PbCdSn2Te4 (space group No. 12) by PET-OMat-S (machine-learned potential) -> bulk modulus 40 GPa
BiSb3Te6, (010) surface slab, film thickness ~8 Å, plane indexed on the ordered lattice, Se replacing the outermost Te atoms by TASK -> electron affinity 3.93 eV
Ta2PtPd4 (space group C2/m), (001) surface, 12.6 Å film by PBEsol+SOC -> surface energy 2.66 J/m2
MnFe2Ni3 (space group Amm2), (110) surface, 4.9 Å film by BLYP (remark: doubtful: it includes the strain energy of another functional's geometry) -> surface energy 1.93 J/m2
wolframite-type ScTaO4 (space group P2/c) by MN15 -> theoretical widest gap near the Fermi level 7.619 eV, theoretical gap between filled and empty levels 7.619 eV
MgSiPAs (space group No. 9) by SevenNet-l3i5 (machine-learned potential) -> formation energy -0.37 eV/atom
Mg3InO (space group Pm-3m) by DFT-HSE06 (remark: doubtful: it includes the strain energy of another functional's geometry) -> formation energy -0.98 eV/atom
(001) Zr4In2N surface (space group No. 141), 13.8 Å thick by SevenNet-l3i5 (machine-learned potential) -> surface energy 0.92 J/m2
(110) Pd3Se surface (space group No. 63), 13.6 Å thick by DFT-HSE06 (remark: doubtful: it includes the strain energy of another functional's geometry) -> surface energy 1.06 J/m2
Cd2Zn2S3Se (space group No. 42), tellurium replacing sulfur (site 2 of 2), site fraction 1/12 by DFT-r2SCAN -> substitution energy 1.02 eV
TaGe2 (space group P6222), (11-20) surface, 9.1 Å film by DFT-r2SCAN -> mean distance to the nearest neighbour 2.615 Å, distance between the film's outermost nuclei 7.559 Å, shortest distance between two atoms 2.576 Å
InGa4As2Sb3 (space group No. 119) by DFT-HSE06 -> mean electron effective mass 0.03 m_e
ScTiCu4Al2 (space group No. 123), neutral copper-on-aluminum antisite (8-fold site), 32 atoms per supercell, pure elements as reference by DFT-r2SCAN -> formation energy 1.02 eV
(010) LaRuSi2 surface (space group No. 11), 6.1 Å thick by vdW-DF2 -> density of states within about 0.2 eV of the Fermi level 0.637 states/eV per atom
CaYAgTe3 (space group No. 63) by DFT-r2SCAN -> formation energy -1.35 eV/atom
MgLa2GeO6 (space group R-3), neutral La vacancy, 30-atom cell, from the pure elements by SCAN+rVV10 (remark: doubtful: it includes the strain energy of another functional's geometry) -> formation energy 13.77 eV
Ti3NbGe8 (space group No. 21), neutral titanium-site vacancy (site 2 of 2), 24 atoms per supercell, pure elements as reference by DFT-HSE06 (remark: doubtful: it includes the strain energy of another functional's geometry) -> formation energy 3.41 eV
(110) YRhPdIn surface (space group No. 216), 9.4 Å thick by PET-OMat-S (machine-learned potential) -> surface energy 0.92 J/m2
TaNi2Si2 (space group No. 69) by SG4 -> theoretical band gap 0.00 eV
SnGe4Si (space group No. 8), neutral tin-on-germanium antisite (site 8 of 8), 36 atoms per supercell, pure elements as reference by DFT-PBEsol -> formation energy 0.14 eV
CsRbHgTe (space group F-43m), neutral Hg vacancy, 32-atom cell, from the pure elements by MACE-MPA-0 (machine-learned potential) -> formation energy -0.04 eV
BaSrGeSe4 (space group P21/m) by DFT-HSE06 -> lattice constant a 7.120 Å, lattice constant b 7.094 Å, lattice constant c 8.847 Å
BaHOCl (space group Pnma), (010) surface, 4.8 Å film by DFT-r2SCAN -> surface energy 0.23 J/m2
(10-10) BaAg2Al surface (space group No. 194), 11.9 Å thick by HSE03+SOC (remark: doubtful: it includes the strain energy of another functional's geometry) -> surface energy 0.81 J/m2
perovskite BaSnO3, zinc replacing tin, site fraction 1/8 by r2SCAN+D3(BJ) -> net spin moment of the cell 2 μB, largest spin moment on one atom 0.171 μB
β-MgMoO4, lead replacing molybdenum (site 1 of 2), site fraction 1/4 by rSCAN -> onset of strong absorption (10 per μm) 4.080 eV, reflectance at 589 nm 13.31 %, refractive index at 589 nm 2.145, extinction coefficient at 589 nm 0.086, refractive index at 193 nm 1.796, extinction coefficient at 193 nm 0.720
Hf3Zr2S4Se6, antimony replacing hafnium (next to 6 Se) in a sheet, site fraction 1/6 by r2SCAN+rVV10 (remark: doubtful) -> work function 6.01 eV
Ga4N2AsSb (space group No. 115), neutral gallium-on-antimony antisite, calculated in a cell of 32 atoms by DFT-PBEsol (remark: doubtful) -> density of states within about 0.4 eV of the Fermi level 0.213 states/eV per atom
(110) Ra2SrPtO6 surface (space group No. 225), 9.1 Å thick by DFT-PBEsol -> work function 4.55 eV
(10-10) Au2In6Sn surface (space group No. 164), 4.0 Å thick by DFT-HSE06 -> work function 3.91 eV
Ti3Ni4As4 (space group I-42m) by DD-RSH-CAM -> theoretical widest gap near the Fermi level 0.773 eV, theoretical gap between filled and empty levels 0.773 eV
Y8FeGa2 (space group C2/m), (110) surface, 14.3 Å film by DFT-HSE06 (remark: doubtful: it includes the strain energy of another functional's geometry) -> surface energy 1.04 J/m2